{"compound": "orthorhombic Pd5CaAs3", "space_group": "No. 63", "system": "without spin polarization", "method": "r²SCAN+rVV10", "theoretical density [g/cm^3]": 8.20, "E_coh [eV/atom]": 4.31, "DOS at the Fermi level [per eV per atom]": 0.367}
{"compound": "PuOCl", "space_group": "P4/nmm", "method": "DFT (r2SCAN)", "theoretical density [g/cm^3]": 8.90, "formation energy ΔE_cp relative to the most competing phases [meV per atom]": -114, "E_coh [eV/atom]": 5.59, "lab value": "density = 8.81 g/cm³ (tetragonal, PbFCl type)"}
{"compound": "rhombohedral In4Pd5Tm", "space_group": "No. 166", "method": "DFT-PBE", "bulk modulus B_0 [GPa]": 112}
{"compound": "rhombohedral Al6Zn2Ni9La2", "space_group": "No. 166", "method": "DFT (r2SCAN)", "theoretical density [g/cm^3]": 6.76, "E_coh [eV/atom]": 4.41, "DOS at the Fermi level [per eV per atom]": 0.41}
{"compound": "trigonal IrOsCo", "space_group": "No. 164", "method": "DFT-PBEsol", "formation energy per atom [eV/atom]": 0.0}
{"compound": "KYCo2O6", "space_group": "P4/mmm", "method": "DFT (r2SCAN)", "V/N [Å3/atom]": 10}
{"compound": "double perovskite MgPb2TeO6", "space_group": "No. 148", "method": "DD-r²SCANH with spin-orbit coupling", "calculated bandgap [eV]": 4.6}
{"compound": "monoclinic OsLi5O6", "space_group": "No. 12", "method": "DFT (r2SCAN)", "theoretical density [g/cm^3]": 5.21, "formation energy ΔE_cp relative to the most competing phases [meV per atom]": -84, "E_coh [eV/atom]": 4.61}
{"compound": "rhombohedral GaRu3Pa2", "space_group": "No. 166", "method": "DFT (r2SCAN)", "formation energy per atom [eV/atom]": -0.5}
{"compound": "CaMgRhH5", "space_group": "P4/nmm", "method": "DFT (r2SCAN)", "formation energy per atom [eV/atom]": -0.5}
{"compound": "Ni3In2S2", "space_group": "P-3m1", "system": "no spin", "method": "DFT (r2SCAN)", "theoretical density [g/cm^3]": 6.10, "E_coh [eV/atom]": 3.79, "DOS at the Fermi level [per eV per atom]": 0.43}
{"compound": "Ta2Be2CN2", "space_group": "R-3m", "method": "DFT (r2SCAN)", "formation energy per atom [eV/atom]": -0.9}
{"compound": "trigonal Au3Na", "space_group": "No. 156", "method": "DFT (r2SCAN)", "theoretical density [g/cm^3]": 12.29, "formation energy ΔE_cp relative to the most competing phases [meV per atom]": 62, "E_coh [eV/atom]": 3.07, "DOS at the Fermi level [per eV per atom]": 0.23}
{"compound": "monoclinic FeLa2NaO6", "space_group": "No. 14", "method": "r²SCAN+U", "V/N [Å3/atom]": 13}
{"compound": "rhombohedral KCsH2", "space_group": "No. 166", "method": "r²SCAN+rVV10", "net magnetization [μ_B/atom]": 0.0}
{"compound": "trigonal Cu2Rh", "space_group": "No. 164", "method": "DFT (r2SCAN)", "formation energy per atom [eV/atom]": 0.0}